1. triclinic InSe₃ in P1, #1: r2SCAN+rVV10 hole effective mass at 11 degrees from the crystallographic a direction 0.81 m_0, hole mass 17° off [101̄] 4.2 m_0, effective mass of holes at 14° to the ac-plane normal 5.9 m_0
2. orthorhombic MoRbO₂F₃ in Imma, #74: r²SCAN a-axis hole mass mh,a 1.7 m_0
3. Rb2Cu2PdBr6 in C2/m: r2SCAN+rVV10 b-axis hole effective mass 2.7 m_0, hole effective mass at 10 degrees from the crystallographic a direction 3.0 m_0, valence-band hole effective mass at an angle of 10° to the reciprocal axis c* 15 m_0
4. monoclinic ordered Cs₃AuBr₀.₅Cl₁.₅ in C2/m, #12: r2SCAN+rVV10 b-axis hole effective mass 2.6 m_0, hole effective mass at 2 degrees from the crystallographic c direction 22 m_0
5. tetragonal LuBa₂S₃Br in P4/nmm, #129: r2SCAN+rVV10 hole effective mass in the ab plane 0.67 m_0
6. monoclinic C₆H₈N₂O₂S₂ in P2₁/c, #14: r2SCAN+rVV10 b-axis hole effective mass 1.0 m_0, a-axis hole mass mh,a 6.3 m_0
7. rhombohedral InFeBi₂O₆ in R3, #146: r2SCAN+U hole effective mass in the ab plane 2.8 m_0, c-axis hole effective mass 6.7 m_0
8. C14H8N2 in C2/c: r2SCAN+rVV10 b-axis hole effective mass 1.1 m_0, hole mass 7° off [101] 3.7 m_0, hole mass 10° off [101̄] 37 m_0
9. NaBiMgS3 in P21/m: r²SCAN valence-band hole effective mass at an angle of 19° to the reciprocal axis c* 0.43 m_0, b-axis hole effective mass 2.8 m_0, hole effective mass at 19 degrees from the crystallographic a direction 3.4 m_0
10. monoclinic OsCdBr₆ in C2/m, #12: r2SCAN+rVV10 m*h (∥ [101]) 0.64 m_0, b-axis hole effective mass 21 m_0, m*h (∥ [101̄]) 40 m_0
11. Ca2Fe22O33 in P1: r2SCAN+U hole mass 4° off [11̄0] 4.7 m_0
12. orthorhombic Sn₂CoF₁₁ in Ibam, #72: r2SCAN+U c-axis hole effective mass 8.9 m_0, a-axis hole mass mh,a 11 m_0, b-axis hole effective mass 15 m_0
13. monoclinic C₅HN₇ in P2₁/c, #14: r2SCAN+rVV10 hole mass 11° off [101] 7.0 m_0, b-axis hole effective mass 7.3 m_0, hole mass 7° off [101̄] 11 m_0
14. tetragonal TaSnNiO₆ in P4₂nm, #102: r2SCAN+U hole effective mass in the ab plane 1.7 m_0, c-axis hole effective mass 1.5 m_0
15. monoclinic C₁₈H₁₉BrO₂ in P2₁, #4: r2SCAN+rVV10 b-axis hole effective mass 31 m_0
16. hexagonal Ca₃Mn(SO₄)₂(OH)₆·3H₂O in P6₃/mmc, #194: r2SCAN+U hole effective mass in the ab plane 3.6 m_0